Calculated properties

Within r2SCAN+rVV10, HfPoSe4 (P2/m) is found to have a me* of 0.39 m_0.
Within DFT (r2SCAN), Li2PbO3 (C2/c) is found to have a me* of 0.38 m_0.
Within r2SCAN+U, Cs2CdNiF6 (Fm-3m) is found to have a me* of 0.56 m_0.
Within r2SCAN+rVV10, C16H14FeN6S4 (P-1) is found to have a me* of 4.20 m_0.